DFT results

When an O dangling bond (backed by three Hf) with Cl in place of the O near the interface of amorphous HfO2 on monolayer MoS2 (2.0 Å into the amorphous HfO2 from interface 1) is calculated with HSE06+D3(BJ) (remark: one site in one model; shallow levels aren't counted), the stable charge across the gap of monolayer MoS2 is 0.00 e. We ran TASK on an O vacancy near the interface between amorphous SiO2 and monolayer MoS2, SiO2 on top (distance to interface 1 = 4.1 Å, in a-SiO2, Si coordination number 2) (remark: one site in one model; shallow levels aren't counted) and found that its stable charge across the gap of monolayer MoS2 is 0.00 e.